DFT results

The (101̄1) surface plane of tetratin triphosphide in R3̄m (3.5 Å thick film) was studied in PBE+D3, where its workfunction equals 4.14 eV.
Within PBE, Cd substituting for Ga in a sheet of InGaTe2 (1 in 9) is found to have a workfunction of 5.13 eV.
The (100) surface of ZrCuSi2 in P4/nmm (5.5 Å film) was studied in PBE, where its workfunction equals 4.22 eV.
Within LDA, the (010) surface plane of TaMo in Cmmm (11.6 Å thick film) is found to have a workfunction of 4.48 eV.
The (110) surface of L10 NiCu in P4/mmm (6.9 Å film) was studied in LDA, where its workfunction equals 5.23 eV.
The (0001) surface plane of hcp lead (14.6 Å thick film) was studied in SCAN, where its workfunction equals 3.82 eV. In the lab, Pb (Fm-3m) shows a work function of 4.02 eV (mean of literature values).
The (100) surface of RhGe in Pnma (11.3 Å film) was studied in PBEsol, where its workfunction equals 4.65 eV.
The (100) surface plane of Nb₂AsP in Pmm2 (11.8 Å thick film) was studied in HSE06, where its workfunction equals 4.81 eV.
Within vdW-DF2, the neutral Pd vacancy in a sheet of palladium disulfide (24-atom simulation cell) (remark: doubtful) is found to have a workfunction of 5.56 eV.
The (0001) surface plane of Li₃Ga₂ in R3̄m (4.6 Å thick film) was studied in LDA (remark: doubtful), where its workfunction equals 2.29 eV.
The (110) surface of MnCoB4 in Pmm2 (9.4 Å film) was studied in RPBE, where its workfunction equals 5.02 eV.
The (100) surface plane of VMnC in I4̄m2 (5.9 Å thick film) was studied in PBEsol (remark: doubtful), where its workfunction equals 4.63 eV.
Within PBEsol+D3(BJ), the (001) surface plane of FeSi-type AuBe (9.3 Å thick film) is found to have a workfunction of 4.33 eV.
A (001)-oriented film of tungsten (~14 Å thick, outermost W replaced by Ti) was studied in LDA, where its workfunction equals 3.71 eV.
Within PBEsol, the (001) surface plane of B19 TiPt (4.8 Å thick film) is found to have a workfunction of 4.29 eV.
A sheet of ZrSnSe4 in P2/m (1 layer) was studied in LDA, where its workfunction equals 6.05 eV.